At the DFT-HSE06 level, CdHgZn2TeSe3 (space group Cm) shows a mean atomic volume of 27 Å3/atom. At the PET-OMat-S (machine-learned potential) level, zincblende BeS (space group F-43m) (uniaxially strained by +2% along [001]) (remark: without LO-TO splitting) shows a top zone-centre optical mode of 550 1/cm. At the PET-MAD-S 1.6 (machine-learned potential) level, Pb3CdSSe3 (space group Cm) shows a mean atomic volume of 27 Å3/atom. According to DFT-PBEsol, CdLaYAl (space group F-43m) has a lowest optical phonon frequency at Γ (imaginary shown as negative) of 99.63 1/cm, an electron-phonon mass enhancement parameter λ of 0.447 and an electron MFP at 300 K of 4.028 nm. According to DFT-r2SCAN, FrRb2Ag3Sb2 (space group R-3m) has a mean atomic volume of 35 Å3/atom. At the EAM (force field) level, Ta5Pt2 (space group I4/mmm) (remark: doubtful: it relaxed to a cell whose proportions differ from the given one's by over 8%) shows an elastic constant C44 of 79.46 GPa, a Voigt-Reuss-Hill Poisson ratio ν_VRH of 0.367, a vL (polycrystal) of 3.906 km s⁻¹, a polycrystalline transverse sound velocity of 1.790 km s⁻¹ and an elastic Debye temperature θD of 231.2 K. At the DFT-r2SCAN level, ZrAl3-type Pd3In (biaxial ε∥ = -2%, (100) plane) (remark: without LO-TO splitting) shows a top zone-centre optical mode of 212 1/cm. At the DFT-HSE06 level, WCoGe (space group P63mc) shows a density of states within about 0.2 eV of the Fermi energy of 0.495 states/eV per atom, a shear modulus (VRH average) of 92.44 GPa, a polycrystalline Young's modulus (Hill) of 240.5 GPa, an elastic constant C11 of 401.7 GPa, an elastic constant C12 of 166.6 GPa and an elastic constant C13 of 122.1 GPa.